Task: estimate the r²SCAN+rVV10 result for the band of the torsion of NH2 bonded to Hf (mixed with the wag of NH2 bonded to Hf; rock of NH2 bonded to Hf; one mode per cell) at the reacting site after the step N-Hf(NH2)(NEtMe)2* + NH3 → N-Hf(NH2)2(NEtMe)* + HNEtMe (earlier: Hf(NEtMe)4 binds at N-H and loses NEtMe as HNEtMe, then NH3 replaces the grafted group's NEtMe with NH2, releasing HNEtMe) on β-Si$_{3}$N$_{4}$(0001) functionalized with NH$_{2}$ at 6.0/nm² and NH at 6.0/nm² (cell area 1.5 nm²) (remark: the product may have lower forms; less sure, as it couples to atoms that were held).
Answer: contribution of the assigned motion to the band 47 %

Q: What does r²SCAN+rVV10 give for the band of the rock of CH3 bonded to C (mixed with the rock of CH3 bonded to N; the lower in wavenumber of 2 such; one mode per cell) at the reacting site after the step O-H* + (O)2Hf(NEtMe)2* → (O)3Hf(NEtMe)* + HNEtMe (earlier: Hf(NEtMe)4 binds at O-H and loses NEtMe as HNEtMe, then the grafted group loses NEtMe as HNEtMe to another O-H) on amorphous SiO$_{2}$ with a surface OH density of 4.1 nm⁻² (cell area 1.5 nm²) (remark: one small patch, and a learned potential made the glass; the product may have lower forms)?
A: The contribution of the assigned motion to the band is 34 %.

Task: estimate the r²SCAN+rVV10 result for the band of the skeletal bend at N bonded to two C and Ti (mixed with the skeletal bend at Ti bonded to three N, two O and three Ru; 2 modes per cell) at the reacting site after the step Ti(NMe2)4 → Ti(NMe2)3* + NMe2* on Ru(0001), with a quarter layer of O in hcp hollows (2×2) (cell area 1.0 nm²) (remark: the product may have lower forms).
Answer: contribution of the assigned motion to the band 32 %

Q: What does r²SCAN+rVV10 give for the band of the Si-C stretch of CH3 bonded to Si (mixed with the wag of SiH2 bonded to C and Ge; one mode per cell) at the reacting site after the step SiH3CH3(g) → SiH2CH3* + H* (at the two atoms of one dimer (bare Ge and bare Ge)) on otherwise H-terminated Si(001)-2×1 (cell area 2.4 nm²) (remark: the product may have lower forms)?
A: The contribution of the assigned motion to the band is 73 %.

Q: What does r²SCAN+rVV10 give for the band of the rock of CH3 bonded to Si (mixed with the bend of OH bonded to two Al; the highest in wavenumber of 3 such; 3 modes per cell) at the reacting site before the step O-SiMe3* + AlMe3 → O-AlMe2* + SiMe4 (earlier: SiMe3(NMe2) binds at O-H and loses NMe2 as HNMe2) on hydroxylated α-Al2O3(0001), with 15.3 bridging OH per nm² (1.4 nm² cell)?
A: The contribution of the assigned motion to the band is 53 %.

Q: What does r²SCAN+rVV10 give for the band of the wag of NH2 bonded to Mo and N (one mode per cell) at the reacting site after the step N2H4 → NHNH2* + H* (N2H4 dissociates at a bond to H) on clean Mo(110) (cell area 1.1 nm²) (remark: the product may have lower forms)?
A: The contribution of the assigned motion to the band is 76 %.